First-principles data

formula	symmetry	case	theory	remark	result
Heusler AlRu₂Nb	-	bismuth on the niobium site, 1 in 8	HISS	-	mean density of states in a window of roughly ±0.4 eV centred on EF 0.010 states/eV per atom
monoclinic ScYO₄(0 1 0)	Cm	8.9 Å film	r2SCAN meta-GGA	-	surface energy 1.40 J/m²
tetragonal Sc₅SbTe₄(0 0 1)	I4/m	8.7 Å film	HSE06 hybrid DFT	doubtful: it includes the strain energy of another functional's geometry	surface energy 0.38 J/m²
monoclinic KRbSe₅	Cm	neutral selenium vacancy defect (5-fold site), 28-atom cell	r2SCAN+D3(BJ)	-	calculated largest Eg near the Fermi energy 1.183 eV; calculated gap between the highest occupied and lowest unoccupied levels 1.183 eV
SrMgZn2F8	Cmmm	(010) surface, 7.0 Å film	HSEsol	-	EA 2.70 eV
monoclinic WV₂Si₅Ge	C2	-	HSE06 hybrid DFT	-	heat of formation -0.39 eV atom⁻¹
orthorhombic SnAlCuSe₄	Imma	neutral copper interstitial, 28-atom cell, from the pure elements	r2SCAN+rVV10	-	ΔEf 0.59 eV
tetragonal AlNi₆Zr	P4/mmm	copper on the nickel site (next to 4 Al and 8 Ni), 1 in 24	PET-OMat-S (machine-learned potential)	-	substitution energy 0.15 eV
IrAl3	Cmcm	(001) surface, 4.2 Å film	GGA-PBEsol	-	mean density of states in a window of roughly ±0.2 eV centred on EF 0.728 states/eV per atom
monoclinic PdTeO₃	P2₁/m	-	rVV10	-	lowest optical phonon frequency at Γ (imaginary shown as negative) 85.50 cm⁻¹
cubic PdTlF₃	Pm3̄m	neutral palladium vacancy defect, 40-atom cell	GGA-PBEsol	-	mean density of states in a window of roughly ±0.4 eV centred on EF 0.221 states/eV per atom
Nb2AuC	R3m	(11-20) surface, 6.2 Å film	HSE06 hybrid DFT	-	calculated band-gap energy 0.00 eV
rhombohedral Al₂FeLaO₆	R3	neutral aluminum vacancy defect (site 1 of 2), 40-atom cell, from the pure elements	optB88-vdW	not the ground state; doubtful: it includes the strain energy of another functional's geometry	ΔEf 8.41 eV
BaMnRuP2	I-4m2	(100) surface, 5.8 Å film	rMS-RPBEl	-	magnetic moment 0.54 μB/atom
Mg5Zr4	-	(101) film, about 8 Å thick ({103} on the underlying tetragonal axes), with Zn for the outermost Mg	r2SCAN meta-GGA	-	workfunction 3.79 eV
davemaoite (monocalcium silicate)	Pm3̄m	rhodium on the calcium site, 1 in 8	HSE06 hybrid DFT	-	calculated gap between the highest occupied and lowest unoccupied levels 2.827 eV; total spin moment per cell 3 μB; max. atomic spin moment ms 2.511 μB
Sc5Al3N8	P4mm	neutral Sc vacancy (site 1 of 4), 32-atom cell	GGA-PBEsol	doubtful	calculated largest Eg near the Fermi energy 0.534 eV
In3NP2	Imm2	-	r2SCAN meta-GGA	-	heat of formation -0.19 eV atom⁻¹
rhombohedral AgRb₅As₂	R3̄m	tin on the arsenic site, 1 in 8	PET-OMat-S (machine-learned potential)	-	substitution energy 1.09 eV
monoclinic ZnMg₃O₄(0 1 0)	Cm	8.2 Å film	HSE06 hybrid DFT	-	EA 2.41 eV
nevskite (BiSe)	P-3m1	Cd substituting for Bi (site 2 of 3), 1 in 18	optB86b-vdW	doubtful	total spin moment per cell 0.001 μB; max. atomic spin moment ms 0.000 μB
Hg2ZnSTe2	I-4m2	(100) surface, 8.7 Å film	r2SCAN meta-GGA	-	mean nearest-neighbour distance 2.570 Å; z_max − z_min of the slab's atomic positions 7.036 Å; shortest interatomic distance 2.483 Å
tetragonal TaBa₂O₄(0 0 1)	I4/mmm	13.3 Å film	SevenNet-0 (machine-learned potential)	-	surface energy 0.11 J/m²
TiV4Cr	C2/m	(010) surface, 10.4 Å film	r2SCAN+rVV10	-	workfunction 4.73 eV